## MgNi5Sn in P4/mmm, in the MgPd5Sn lattice
DFT-HSE06 results
net moment: 0.61 μB per atom

## Mo2VSnSe8 in P3m1
PET-OMat-S (machine-learned potential) results
remark: doubtful: it includes the strain energy of another functional's geometry
energy of formation: -0.37 eV per atom